DFT results

PBEsol ΔSCF on r2SCAN+rVV10 geometries run on fluorinated monoclinic HfO2(-111) with a surface F density of 18.3 × 10¹⁴ cm⁻², surface Hf atom (bonded to 4 F and 4 O; 2.2 Å below the adsorbate-free surface's top heavy atom) beside intact adsorbed SiHMe3, coverage 0.76 per nm² (remark: its lab check passed, but had no case like this; the surface is metastable, as it has a lower form; a bond of the surface opens; less sure for a transition metal in a compound) finished: Hf 4f7/2 binding energy shift relative to the substrate peak = 0.93 eV